r2SCAN run on monoclinic Bi₅NbO₁₅TiW (space group C2) finished: electron occupation of the 4d subshell per niobium atom = 2.5, occupied Nb 4d band centre relative to the VBM = -3.88 eV, electron occupation of the 5d subshell per tungsten atom = 3.1, occupied W 5d band centre relative to the VBM = -4.75 eV, electron occupation of the 2p subshell per oxygen atom = 4.9, occupied O 2p band centre relative to the VBM = -2.61 eV